When a gallium–hydrogen defect pair (Ga_Al–Hᵢ) in AlN (charge 0, spin 1/2, about Cs symmetry, nucleus: N with 3 Al at 1.88 to 1.92 Å, 1 Ga at 1.95 Å and 1 H at 2.12 Å, 2.12 Å from the atom with the most spin, mean of 2 alike) is calculated with r2SCAN on HSE06 geometries (remark: this charge is never the stable one; in a test radical the isotropic part was over 25% off the all-electron value), the isotropic ¹⁴N hfcc is 13.1 MHz and the ¹⁴N dipolar HFCC A_dip (A∥ = A_iso + 2A_dip) is 3.57 MHz.